compound; symmetry; method; remark; E_form [eV/atom]
Ti7Rh; Immm; DFT-LDA; doubtful: it includes the strain energy of another functional's geometry; -0.20
BaYAgTe3; Cmcm; GGA-PBEsol; -; -1.27